Simulation summary

At the r2SCAN with semicore states level, an O atom (bonded to 1 In and 2 Ga at 1.86 to 2.20 Å) in non-crystalline InGaZnO4 formed by cooling at 3 kelvin per picosecond (quenched, defect-free, sample ID 7) (remark: such values missed their lab check; a learned potential made the glass) shows a ¹⁷O NMR quadrupolar coupling parameter C_Q of 5.75 MHz.